Calculated properties

Crystal, Symmetry, System, Functional, Result
TiAuIn, F-43m, -, r²SCAN, effective mass of electrons 0.67 m₀
SrCa2F6, P-31m, +1.6% (0001) biaxial strain, HSE06+BSE, binding energy Eb of the lowest-energy direct exciton 1.581 eV; photon energy of the first optically allowed exciton resonance 7.078 eV; n at 589 nm including e–h interaction 1.490